With PET-OMat-S (machine-learned potential), we obtain for TiZnCO [R3m] (+1.5% isotropic strain within the (10-10) plane) a mean atomic volume of 13.0 Å³/atom.
Calculations on Si5C3Ge2 [P3m1] with PET-MAD-S 1.6 (machine-learned potential) yield a mean atomic volume of 13.5 Å³/atom.
With DFT-r2SCAN, we obtain for ordered Ba0.5Sr0.5HfO3 [P4/mmm] (remark: doubtful) a harmonic mean of the directional hole effective masses of 1.297 m_0.
With mBJ, we obtain for FeAlBi2O6 [R3] (-1.5% [0001] uniaxial strain) (remark: not the ground state) a calculated band-gap energy of 2.13 eV.
Calculations on PtZrS4 [P2/m] (+1.5% isotropic strain within the (100) plane) with DFT-r2SCAN yield an electron effective mass of 0.46 m_0.
Calculations on Ga3AsP2O12 [C2] (+0.8% isotropic strain within the (100) plane) with DFT-r2SCAN yield a lattice parameter along the a axis of 8.574 angstrom, a b-axis length of 4.935 angstrom, a unit-cell edge length c of 11.29 angstrom, a crystallographic density Dx of 3.740 g/cc, an average nearest-neighbour interatomic distance of 1.624 angstrom and a minimum first-shell distance around O of 1.533 angstrom.
With PBE+D3(BJ), we obtain for ordered In0.5Ga0.5O [P4mm] an E_f of -1.04 eV atom⁻¹.
Calculations on cubic perovskite LaScO3 with DFT-r2SCAN yield an incompressibility of 172 GPa.